Computed values

Task: estimate the RPBE result for a neutral Ta vacancy in cubic KTaO3 (supercell size: 35 atoms, reference: pure elements) (remark: doubtful: it includes the strain energy of another functional's geometry).
Answer: energy of formation 17.35 eV